Calculated properties

At the r2SCAN level, the recoil ejection of HfBr from the surface of amorphous HfO2 with 6.7 OH per nm², then with OH replaced by Br at 0.8 per nm² (1.19 nm² cell, 0 K, initial velocity along the outward normal given to the whole HfBr unit, which is anchored by 6 Hf-O bonds and whose Hf sits 2.37 Å below the top atom) (remark: a learned potential made the glass) shows a mean length of its Hf-O bonds to the surface (before the kick) of 2.15 Å, a Hf-Br bond length within the group (before the kick) of 2.69 Å, a total Bader charge of the group (before the kick) of 1.90 e, a Bader charge of the kicked Hf (before the kick) of 2.60 e and a mean Bader charge of the O bonded to it (before the kick) of -1.32 e.